DFT results

At the MACE-MPA-0+D3(BJ) (machine-learned potential) level, BaS2 [Immm, No. 71] (+3.6% biaxial strain in the (010) plane, other dimensions held) shows a lowest optical phonon at the zone centre (negative if imaginary) of 50.35 cm⁻¹. At the PBEsol level, Ta2Mn3Be [R-3m, No. 166] shows a lowest optical phonon at the zone centre (negative if imaginary) of 119.5 cm⁻¹.